DFT results

* tetragonal AlNa₂Si (P4/nmm, tetragonal): r2SCAN magnetization M 0.0 μB/atom
* cubic SnLaLi₂ (Fm3̄m, cubic): PBE magnetization M 0.0 μB/atom
* PmRu2P2 (I4/mmm): r2SCAN (remark: 4f moments left out) magnetization M 0.0 μB/atom
* hexagonal Al₂Pt₃Ba (P6/mmm, hexagonal): r2SCAN magnetization M 0.0 μB/atom
* trigonal Na₃KS₄ (P3̄m1, trigonal): r2SCAN magnetization M 0.0 μB/atom
* orthorhombic In₂Hg₃Te₅Br₂ (Imm2, orthorhombic): r2SCAN+rVV10 magnetization M 0.0 μB/atom
* cubic RuTiTe (F4̄3m, cubic): r2SCAN magnetization M 0.0 μB/atom
* hexagonal CuSr₂AsF₂ (P6₃/mmc, hexagonal): r2SCAN magnetization M 0.0 μB/atom
* monoclinic AlLiSi₂O₆ (P2₁, monoclinic): r2SCAN magnetization M 0.0 μB/atom
* trigonal Mg₂ThC₂ (P3̄m1, trigonal): HSE06+D3 magnetization M 0.0 μB/atom
* monoclinic Ca₂BCN (Cm, monoclinic): r2SCAN magnetization M 0.0 μB/atom
* cubic SnInLi₂ (Fm3̄m, cubic): r2SCAN magnetization M 0.0 μB/atom
* hexagonal AlNiZr (P6̄2m, hexagonal): PBEsol magnetization M 0.0 μB/atom
* LiLaC (P42/mmc): r2SCAN magnetization M 0.0 μB/atom
* orthorhombic Ni₃K₂Te₄ (Fmmm, orthorhombic): r2SCAN+rVV10 magnetization M 0.0 μB/atom
* tetragonal Sn₂InSr (I4/mcm, tetragonal): r2SCAN+rVV10 magnetization M 0.0 μB/atom